First-principles data

According to PBEsol, AuCoK2O4 (Amm2) has a bulk modulus of 36 GPa. According to PBEsol, Bi2HfSb (Cmc2_1) has a bulk modulus of 75 GPa. At the PET-MAD-S 1.6 (machine-learned potential) level, Ti3Si2Ge4 (C2) shows a bulk modulus of 114 GPa. According to PET-MAD-S 1.6 (machine-learned potential), AgLiRb2Te2 (P-4m2) has a bulk modulus of 22 GPa. At the MACE-MPA-0 (machine-learned potential) level, AlB2N2P (I-4m2) shows a bulk modulus of 156 GPa. At the PBEsol level, Al2NbTa2 (P4/mbm) shows a bulk modulus of 178 GPa. At the MACE-MPA-0 (machine-learned potential) level, Ca4Ga2In2N3P (I4mm) shows a bulk modulus of 55 GPa. According to MACE-MPA-0 (machine-learned potential), NiRu4Y5 (P4/mmm) has a bulk modulus of 95 GPa. At the SevenNet-0 (machine-learned potential) level, Cu2GeS3 (Cmc21) shows a bulk modulus of 72 GPa. According to MACE-MPA-0+D3(BJ) (machine-learned potential), K7Pd4RbS4Se4 (P1) has a bulk modulus of 33 GPa. At the PBEsol level, CoRuSi2Ti2 (Pmn2_1) shows a bulk modulus of 201 GPa. At the MACE-MPA-0 (machine-learned potential) level, NiRuSi (Pnma) shows a bulk modulus of 237 GPa. At the PET-OMAD-S (machine-learned potential) level, TaMo3 (Immm) shows a bulk modulus of 242 GPa. According to PET-OMat-S (machine-learned potential), Cl6GeTlV (P312) has a bulk modulus of 17 GPa. According to PBEsol, BCoNi (Fdd2) has a bulk modulus of 254 GPa. At the r²SCAN level, AsCuLiNa (Ama2) shows a bulk modulus of 38 GPa. According to PBEsol, AsIn7N3P3 (Cm) has a bulk modulus of 85 GPa. According to PET-OMAD-S (machine-learned potential), BaMgAg (I4/mmm) has a bulk modulus of 23 GPa. At the PBEsol level, CuMo4Nb5 (P4/mmm) shows a bulk modulus of 219 GPa. According to PET-OMat-S (machine-learned potential), CdHg2Se5Zn2 (I-4m2) has a bulk modulus of 47 GPa. According to PBEsol, Cu3IrRh3 (P6_3/m) has a bulk modulus of 244 GPa. According to MACE-MPA-0 (machine-learned potential), Ba4Ti4P7N (I-42m) has a bulk modulus of 53 GPa. According to PET-MAD-S 1.6+D3(BJ) (machine-learned potential), AlInSe5 (Cc) has a bulk modulus of 19 GPa. At the HISS level, ZnPb3Se4 (Pm-3m) shows a bulk modulus of 56 GPa.